First-principles data

## orthorhombic Al₄Ge₃Sb₄SiO₂₄ (#25)
r²SCAN+rVV10 results
CB to CB+1 separation ΔE at the CBM k-point: 1.63 eV
minimum splitting between the top two valence bands near the VBM: 0.49 eV
hole effective mass in the lightest direction: 1.25 m_0
hole effective mass in the heaviest direction: 1.91 m_0
splitting between the spin-up and spin-down valence band maxima: 0.00 eV
energy separation between the highest and second-highest valence bands at the VBM k-point: 0.79 eV